bare Ru(0001) surface, bis(cyclopentadienyl)ruthenium adsorbed on a full inhibitor layer of butanal (bound by butanal → C4H7O* + ½ H2; 3.8 per nm²), less one molecule per cell,, 1.57 nm² cell, gas at 10 Pa by transition-state theory on r2SCAN+rVV10 (remark: not checked against measurements; with estimated vibrations) -> log10 of the fractional coverage of physisorbed or chemisorbed intact molecules in equilibrium with the gas at 250 °C, not counting reactions -4.6
t-WSi2(110)/Si-terminated 3C-SiC(111) coincidence interface containing interstitial B, one solute atom per 0.71 nm², matched at 4:9 surface cells, rotated by 0.2°, SiC strained by -1.7% and -2.5% by r²SCAN (remark: this method missed its lab check; an idealized interface, with no sites tried inside the SiC; includes a transfer of charge that parted faces wouldn't have) -> free-surface minus interface segregation energy per solute atom (Rice-Wang, negative = embrittling), with the solute on the SiC fracture surface -1.21 eV, change in interfacial work of separation ΔW_sep per area, solute on the SiC side after fracture -0.27 J/m2
the reaction Si2H6* → 2 SiH3* on Mo(110) precovered with 7.1 F per nm², 1.12 nm² cell by harmonic transition-state theory on RPBE//rev-vdW-DF2 (remark: the layer rearranges into a higher form than its reference, and a lower one may exist; an adsorbed state may be short-lived; further bonds break past the saddle) -> log10 of the reverse rate constant in s⁻¹ at 300 °C, per site at unit coverages 5.3
zinc blende GaAs, point defect Vac_{Ga}, net spin 3 μB at charge 0 and 2 μB at charge -1 by DD-r2SCAN (remark: the spin is unsure; the carrier changes its orbital on the way; such barriers missed their lab check, and real ones can be far lower) -> Eb (Marcus), electron capture, q = 0 0.87 eV, non-radiative hole-capture barrier by Marcus theory, starting from charge state -1 0.00 eV
gas-phase dissociation OiPr → MeCHO + CH3, parent molecule: isopropoxyl radical by PBE0-D3(BJ)//ωB97X-D3(BJ) (remark: not checked against measurements) -> D_0 0.40 eV
InGaZnO4 with an amorphous structure, Ga atom (bonded to 4 O; 3.00 Å from the defect) at an O vacancy (charge 0; the missing O was bonded to 1 In and 2 Zn; nearest metals Zn at 1.9 Å, In at 1.9 Å, Zn at 2.3 Å, Ga at 2.8 Å and Ga at 3.0 Å) by LAK on r2SCAN geometries (remark: such values missed their lab check; a learned potential made the glass) -> ⁷¹Ga NMR quadrupolar coupling parameter C_Q 12.4 MHz
monoclinic B4C (#8), point defect Cu_{i} by DD-RSH-CAM (remark: a lower state may be missing; a further charge may be stable; this method missed its lab check) -> maximum stable charge state 1 e, minimum stable charge q_min -1 e
gaseous BMe2(SiCl3), name: dimethyl(trichlorosilyl)borane by ωB97M-V//ωB97X-D3(BJ) -> RMS radius of the orbital vacated by vertical ionization 2.2 Å